Calculated properties

r²SCAN gives rhombohedral Al₇Sr₃Zn₂ in R-3m an electric field gradient (EFG) V_zz at zinc nuclei of -3.59 ×10²¹ V/m², a quadrupole asymmetry parameter for zinc of 0.00, an absolute value of the nuclear quadrupole coupling constant of zinc of 10.6 MHz and a highest zero-field quadrupole resonance frequency of the Zn nuclei of 3.17 MHz.
r²SCAN gives Ti4In3 in P6/mmm an electric field gradient (EFG) V_zz at indium nuclei of -11.9 ×10²¹ V/m², a quadrupole asymmetry parameter for indium of 0.47, an absolute value of the nuclear quadrupole coupling constant of indium of 222 MHz and a highest zero-field quadrupole resonance frequency of the In nuclei of 36.3 MHz.
r²SCAN+U+rVV10 gives monoclinic CuI₈Mn₃ in C2/m an electric field gradient (EFG) V_zz at copper nuclei of 7.23 ×10²¹ V/m², a quadrupole asymmetry parameter for copper of 0.03, an absolute value of the nuclear quadrupole coupling constant of copper of 38.5 MHz and a highest zero-field quadrupole resonance frequency of the Cu nuclei of 19.2 MHz.
r²SCAN predicts that orthorhombic In₃LaSr₂ in Cmmm has an electric field gradient (EFG) V_zz at lanthanum nuclei of -1.47 ×10²¹ V/m², a quadrupole asymmetry parameter for lanthanum of 0.05, an absolute value of the nuclear quadrupole coupling constant of lanthanum of 7.34 MHz and a highest zero-field quadrupole resonance frequency of the La nuclei of 1.57 MHz.